Calculated properties

compound	symmetry	case	method	remark	E$_a$ for diffusion, equilibrium c$_v$, Ti-rich [eV]	E$_a$ for diffusion, equilibrium c$_v$, C-rich [eV]
TiC	Fm-3m	Co migration by the vacancy mechanism, on Ti's site, paired with a vacancy of Ti, rich limits set by the pure elements or spontaneous vacancies, ignoring other compounds	optB86b-vdW on r²SCAN geometries	the same calculation in r2SCAN missed its lab check; an upper bound; a lower path may be missing; diffusion in real samples may be far faster	9.76	8.90